Calculated properties

At the LAK on r2SCAN geometries level, a Zn atom (neighbours O at 1.89, 1.92, 2.00 and 2.01 Å; nearest metal Ga at 2.73 Å; 2.33 Å from the defect) at interstitial H (charge 0; as H on metal; nearest metals Zn at 1.7 Å, Zn at 2.3 Å, Zn at 2.9 Å, Ga at 3.1 Å and In at 3.4 Å) in reduced-density amorphous InGaZnO4 (ρ = 5.24 g cm⁻³) (remark: a learned potential made the glass; this form is never the stable one in HSE06) shows a N_s↑ − N_s↓ in the atom's PAW sphere of -0.003 electrons, a p-electron spin moment of the atom within its PAW sphere of -0.003 electrons and a local d spin magnetization in the PAW sphere of 0.005 electrons.